Simulation summary

a-Ge$_{41}$As$_{28}$Se$_{16}$Te$_{15}$ | r2SCAN with HSE06's shift (remark: a learned potential made the glass; this method failed a lab check: Tauc gap, between like materials) | calculated Tauc gap: 0.460 eV
amorphous 59.3Al$_{2}$O$_{3}$-17.7B$_{2}$O$_{3}$-23SiO$_{2}$ (mol%) | r2SCAN (remark: a learned potential made the glass) | static dielectric constant: 7.23
a-As$_{46}$Se$_{34}$S$_{20}$ | r2SCAN (remark: a learned potential made the glass) | static dielectric constant: 10.8
amorphous 41.3La$_{2}$O$_{3}$-39.1TiO$_{2}$-15.9HfO$_{2}$-3.6Ta$_{2}$O$_{5}$ (mol%) | r2SCAN+rVV10 (remark: a learned potential made the glass) | density: 6.172 g/cm³ | Young's modulus: 97.0 GPa | mean coordination of the cations: 6.53 | mean bond length: 2.310 Å | formation energy: -3.64 eV/atom
amorphous Ge22As20Se58 | r2SCAN with HSE06's shift (remark: a learned potential made the glass; this method failed a lab check: Tauc gap, between like materials) | calculated Tauc gap: 1.61 eV
a-Sb$_{5}$Se$_{82}$S$_{13}$ | r2SCAN+rVV10 (remark: a learned potential made the glass) | density: 4.036 g/cm³ | Young's modulus: 11.6 GPa | mean coordination: 2.06 | mean bond length: 2.361 Å | formation energy: 0.0731 eV/atom
a-SiO$_{0.819}$N$_{0.787}$ | r2SCAN with HSE06's shift (remark: a learned potential made the glass) | calculated Tauc gap: 5.04 eV | refractive index at 633 nm: 1.754
a-Si$_{43}$C$_{21}$N$_{27}$H$_{9}$ (2.811 g/cm3) | r2SCAN+rVV10 (remark: a learned potential made the glass) | pressure: -6.3 GPa